tetragonal O3SrTi, Co replacing Ti (Co_{Ti}), net magnetization 4 μB (q = -1), 3 μB (q = -2) by HISS + one-dimensional multiphonon theory with HSE06 coupling (remark: depends on the cell's size; may include a distortion of the host itself; such values missed their lab check badly, and real capture can be far faster) => direct nonradiative multiphonon electron capture cross section at T = 300 K, initial charge state -1 1.7e-17 cm²
monoclinic Ga2O3, Rh replacing Ga (Rh_{Ga}), gallium site having 6 oxygen neighbours, mean distance 2.00 Å, excess of spin-up over spin-down worth 1 μB at charge +1 and 0 μB at charge 0 by DD-r²SCAN + one-dimensional multiphonon theory with HSE06 coupling (remark: the host also self-traps holes; such values missed their lab check badly, and real capture can be far faster) => direct MPE hole capture cross section at 300 K (initial charge 0) 5.8e-20 cm²
OZn, O vacancy defect complexed with In replacing Zn (Vac_{O}–In_{Zn}), overall spin moment 0 μB when the defect charge is +3, 1 μB when it is +2, metastable arrangement when it is +3 by HSE06 + one-dimensional multiphonon theory (remark: one charge is never the lowest (negative U); the pair isn't bound at some charges; one vibration describes it poorly; the repulsion is overstated; such values missed their lab check badly, and real capture can be far faster) => direct MPE hole capture cross section at 300 K (initial charge +2) 4.1e-22 cm², direct MPE hole capture cross section at 150 K (initial charge +2) 1.1e-24 cm², direct MPE hole capture cross section at 450 K (initial charge +2) 5.3e-21 cm², direct multiphonon rate coefficient for hole capture at T = 300 K into the defect with initial charge q = +2 3.6e-15 cm³/s, E_a(σ_p) near 300 K, q = +2 before capture 0.18 eV
InP, Os replacing In (Os_{In}), net magnetization 0 μB (q = +1), 1 μB (q = 0) by DD-r²SCAN + one-dimensional multiphonon theory with HSE06 coupling (remark: from an extrapolated curve; other routes probably dominate; such values missed their lab check badly, and real capture can be far faster) => direct nonradiative multiphonon electron capture cross section at T = 300 K, initial charge state +1 2.3e-17 cm²
β-N4Si3, N vacancy defect complexed with P replacing Si (Vac_{N}–P_{Si}), nitrogen site having 3 silicon neighbours, mean distance 1.74 Å, excess of spin-up over spin-down worth 1 μB at charge +1 and 0 μB at charge 0 by r²SCAN + one-dimensional multiphonon theory with HSE06 coupling (remark: one charge is never the lowest (negative U); from an extrapolated curve; such values missed their lab check badly, and real capture can be far faster) => direct MPE hole capture cross section at 300 K (initial charge 0) 1.1e-14 cm²
AlN, H interstitial defect complexed with Ca replacing Al (H_{i}–Ca_{Al}), overall spin moment 0 μB when the defect charge is 0, 1 μB when it is -1, metastable arrangement when it is -1 by HISS + one-dimensional multiphonon theory with HSE06 coupling (remark: one charge is never the lowest (negative U); one vibration describes it poorly; the carrier changes its orbital on the way; other routes probably dominate; such values missed their lab check badly, and real capture can be far faster) => direct MPE hole capture cross section at 300 K (initial charge -1) 1.8e-20 cm²
zircon-type HfO4Si, N replacing O (N_{O}), overall spin moment 2 μB when the defect charge is +3, 1 μB when it is +2, metastable arrangement when it is +2 by HSE06 + one-dimensional multiphonon theory (remark: one charge is never the lowest (negative U); the same atoms are lower as another defect; the spin is unsure; the repulsion is overstated; such values missed their lab check badly, and real capture can be far faster) => direct MPE hole capture cross section at 300 K (initial charge +2) 2.6e-21 cm², direct MPE hole capture cross section at 150 K (initial charge +2) 2.8e-23 cm², direct MPE hole capture cross section at 450 K (initial charge +2) 2.1e-20 cm², direct multiphonon rate coefficient for hole capture at T = 300 K into the defect with initial charge q = +2 1.6e-14 cm³/s, E_a(σ_p) near 300 K, q = +2 before capture 0.14 eV
cubic O3Sc2 [Ia-3], Al replacing Sc (Al_{Sc}), 6-fold O-coordinated Sc site, mean distance 2.12 Å, total magnetic moment 1 μB for q = +1 and 0 μB for q = 0, metastable configuration for q = +1 by HSE06 + one-dimensional multiphonon theory (remark: from an extrapolated curve; such values missed their lab check badly, and real capture can be far faster) => direct MPE hole capture cross section at 300 K (initial charge 0) 2.4e-16 cm², direct MPE hole capture cross section at 150 K (initial charge 0) 8.5e-17 cm², direct MPE hole capture cross section at 450 K (initial charge 0) 5.2e-16 cm², direct multiphonon rate coefficient for hole capture at T = 300 K into the defect with initial charge q = 0 1.1e-09 cm³/s, E_a(σ_p) near 300 K, q = 0 before capture 0.05 eV
monoclinic O2Zr [P2_1/c], Sr replacing Zr (Sr_{Zr}), net magnetization 1 μB (q = +1), 0 μB (q = 0) by DD-r²SCAN + one-dimensional multiphonon theory with HSE06 coupling (remark: the same atoms are lower as another defect; the host also self-traps holes; from an extrapolated curve; near or past the s-wave limit, so it only shows fast capture; such values missed their lab check badly, and real capture can be far faster) => direct MPE hole capture cross section at 300 K (initial charge 0) 2.1e-14 cm²
Si, Ni interstitial defect complexed with substitutional In (Ni_{i}–In_{Si}), overall spin moment 1 μB when the defect charge is 0, 0 μB when it is -1, metastable arrangement when it is -1 by r²SCAN + one-dimensional multiphonon theory with HSE06 coupling (remark: other routes probably dominate; depends on where the coupling is taken; such values missed their lab check badly, and real capture can be far faster) => direct nonradiative multiphonon electron capture cross section at T = 300 K, initial charge state 0 1e-18 cm²
m-HfO2, W interstitial defect (W_{i}), net magnetization 0 μB (q = 0), 1 μB (q = -1) by HISS + one-dimensional multiphonon theory with HSE06 coupling (remark: the spin is unsure; a lower electronic state was found; such values missed their lab check badly, and real capture can be far faster) => direct nonradiative multiphonon electron capture cross section at T = 300 K, initial charge state 0 1.7e-17 cm²
α-quartz SiO2 [P3221], C on O's site next to P on Si's site, net spin 2 μB at charge +1 and 1 μB at charge 0 by r²SCAN + one-dimensional multiphonon theory with HSE06 coupling (remark: from an extrapolated curve; other routes probably dominate; such values missed their lab check badly, and real capture can be far faster) => direct nonradiative multiphonon electron capture cross section at T = 300 K, initial charge state +1 3.1e-24 cm²
4H-CSi, O interstitial defect complexed with Si on the C site (O_{i}–Si_{C}), C_k site, net magnetic moment 1 μB when the charge is +1 and 0 μB when it is 0 by DD-r²SCAN + one-dimensional multiphonon theory with HSE06 coupling (remark: one charge is never the lowest (negative U); from an extrapolated curve; depends on where the coupling is taken; such values missed their lab check badly, and real capture can be far faster) => direct MPE hole capture cross section at 300 K (initial charge 0) 8.4e-16 cm²
Ge, S–vacancy pair (Vac_{Ge}–S_{Ge}), net magnetization 1 μB (q = -1), 0 μB (q = -2) by HISS + one-dimensional multiphonon theory with HSE06 coupling (remark: other routes probably dominate; such values missed their lab check badly, and real capture can be far faster) => direct nonradiative multiphonon electron capture cross section at T = 300 K, initial charge state -1 6e-17 cm²
alpha-Al2O3, Pb replacing Al (Pb_{Al}), net magnetization 0 μB (q = +1), 1 μB (q = 0) by HISS + one-dimensional multiphonon theory with HSE06 coupling (remark: other routes probably dominate; such values missed their lab check badly, and real capture can be far faster) => direct nonradiative multiphonon electron capture cross section at T = 300 K, initial charge state +1 9.6e-23 cm²
HfO4Zr [Pc], Fe replacing Hf (Fe_{Hf}), net magnetization 6 μB (q = 0), 5 μB (q = -1) by HISS + one-dimensional multiphonon theory with HSE06 coupling (remark: the same atoms are lower as another defect; the spin is unsure; the host also self-traps holes; near or past the s-wave limit, so it only shows fast capture; such values missed their lab check badly, and real capture can be far faster) => direct MPE hole capture cross section at 300 K (initial charge -1) 4.7e-13 cm²